First-principles data

Crystal  Space group  Case  Functional  Remark  Result
AlH(CH3) on Al/Ni-terminated NiAl(110) with 8.5 preadsorbed CO per nm²  -  simulation cell of 0.94 nm² in the surface plane  r2SCAN+rVV10//rev-vdW-DF2  the same calculation in rev-vdW-DF2 missed its lab check on clean surfaces; the layer rearranges into a higher form than its reference, and a lower one may exist  formation energy (against Al(s) and CH4(g)) 0.22 eV
Rh  Fm-3m  relaxed [100] tensile loading at a fixed hydrostatic pressure of 4 GPa, with the pressurized crystal as the stress and strain reference  DFT (r2SCAN)  run without spin, though a magnetic state lies lower at the highest stress; past the first instability in r2SCAN  transverse strain (perpendicular to the load and to [010], at 27.5% tensile strain) -6.0 %; transverse strain (perpendicular to the load and to [010], at 30% tensile strain) -6.4 %; transverse strain (perpendicular to the load and to [010], at 32.5% tensile strain) -6.7 %; transverse strain (perpendicular to the load and to [010], at 35% tensile strain) -7.0 %; transverse strain (perpendicular to the load and to [010], at 37.5% tensile strain) -7.2 %